First-principles data

Pt2 Se10 Ta2 Zr1 [P3m1, No. 156], bismuth atom occupying a platinum lattice site (BiPt) (site 2 of 2), 1 in 6 by r2SCAN+D3(BJ) → ΔE_sub 1.37 eV
In3Ga2Te5 [C2/m], Zn substituting for Ga, 1 in 6 by PBEsol → ΔE_sub 0.01 eV
Zr4SnS8 [R-3m], Ta substituting for Zr (site 1 of 2), 1 in 8 by rev-vdW-DF2 (remark: doubtful: it includes the strain energy of another functional's geometry) → ΔE_sub 2.03 eV
Cs2 F6 K1 Mo1 [Fm3̄m, No. 225], barium atom occupying a cesium lattice site (BaCs), 1 in 6 by r2SCAN+D3(BJ)-ATM → ΔE_sub 0.85 eV
Cd3 Hg2 Se4 Te1 [P1, No. 1], aluminum atom occupying a mercury lattice site (AlHg) (next to 2 Se and 2 Te), 1 in 6 by r2SCAN → ΔE_sub -0.71 eV
O6 Sc1 Y3 [R3̄, No. 148], indium atom occupying an yttrium lattice site (InY), 1 in 12 by r2SCAN → ΔE_sub 5.48 eV
Cu1 Ga2 Pt1 Y1 [P4/nmm, No. 129], scandium atom occupying an yttrium lattice site (ScY), 1 in 6 by HSE06 → ΔE_sub 0.78 eV
Mg1 S1 Se5 Zn5 [Cm, No. 8], lithium atom occupying a zinc lattice site (LiZn) (site 1 of 5), 1 in 15 by HSE06 (remark: doubtful: a missing or small moment may come from starting with too little spin, or none) → ΔE_sub 0.96 eV
Ir1 Nb1 O9 W1 [P3, No. 143], chlorine atom occupying an oxygen lattice site (ClO) (next to 1 Ir and 1 W), 1 in 27 by PBEsol → ΔE_sub 0.65 eV
PbFCl-type calcium hydride chloride [P4/nmm, No. 129], oxygen atom occupying a chlorine lattice site (OCl), 1 in 16 by r2SCAN → ΔE_sub 2.07 eV
distrontium cuprate (Sr₂CuO₃) [Immm, No. 71], phosphorus atom occupying a copper lattice site (PCu), 1 in 5 by r2SCAN → ΔE_sub -1.34 eV
tantalum(V) oxide (Ta₂O₅) [Cmmm, No. 65], erbium atom occupying a tantalum lattice site (ErTa), 1 in 12 by MS1 (remark: doubtful: it includes the strain energy of another functional's geometry) → ΔE_sub 3.02 eV